* V2Ti2HfN5 (space group R-3m, #166), uniaxial [0001] strain of +1.6%, laterally clamped: GFN1-xTB (tight binding) (remark: doubtful: it relaxed to a cell whose proportions differ from the given one's by over 8%) strain energy per atom 3.158 meV/atom, stress along the uniaxial loading direction (positive for tension) 5.206 GPa
* Pb2Mg2Ba (space group P4/nmm, #129), biaxial ε∥ = +1.5%, (001) plane: PET-OMat-S (machine-learned potential) strain energy per atom 2.324 meV/atom, mean biaxial stress (tension positive) 0.752 GPa
* BiSbSe3 (space group R3m, #160), ε_[11-20] = -1%, uniaxial: PBE+D3(BJ) strain energy per atom 0.557 meV/atom, stress along the uniaxial loading direction (positive for tension) -0.647 GPa
* RhFeGe (space group P-62m, #189), strained +6.75% in shear between [11-20] and [1-100]: PET-OMat-S (machine-learned potential) strain energy per atom 9.196 meV/atom, τ 3.017 GPa
* VNb2TaO8 (space group P2/m), -1% biaxial strain in the (100) plane: MACE-MPA-0 (machine-learned potential) strain energy per atom 1.381 meV/atom, mean biaxial stress (tension positive) -1.821 GPa
* cubic BaTiO3 (space group Pm-3m), -3.6% uniaxial strain along [111], other dimensions held: GGA-PBEsol strain energy per atom 18.80 meV/atom, stress along the uniaxial loading direction (positive for tension) -13.87 GPa
* PtLu2Li (space group Fm-3m, #225), uniaxial [001] strain of +1.6%, laterally clamped: SevenNet-l3i5 (machine-learned potential) strain energy per atom 1.753 meV/atom, stress along the uniaxial loading direction (positive for tension) 1.706 GPa
* Al2CS (space group R3m, #160), biaxial ε∥ = -3.6%, (0001) plane: MACE-MPA-0 (machine-learned potential) strain energy per atom 41.69 meV/atom, mean biaxial stress (tension positive) -12.90 GPa
* Mn2SeTe (space group Cm, #8), biaxial ε∥ = +1%, (010) plane: PET-OMat-S (machine-learned potential) (remark: doubtful) strain energy per atom 1.251 meV/atom, mean biaxial stress (tension positive) 0.618 GPa
* Al2CuAg (space group P-6m2, #187), biaxial ε∥ = -1%, (0001) plane: PET-MAD-S 1.6 (machine-learned potential) strain energy per atom 1.644 meV/atom, mean biaxial stress (tension positive) -1.811 GPa
* Mo2NbTaSe8, atomically thin sheet, uniaxial ΔL/L0 = +0.75% along the in-plane direction orthogonal to a shortest lattice vector: SevenNet-l3i5 (machine-learned potential) strain energy per atom 0.381 meV/atom, uniaxial stress (tension positive) 0.483 N/m
* Au2Sc3CsTe6 (space group C2/m, #12), ε_[010] = -1.5%, uniaxial: LDA strain energy per atom 1.097 meV/atom, stress along the uniaxial loading direction (positive for tension) -0.733 GPa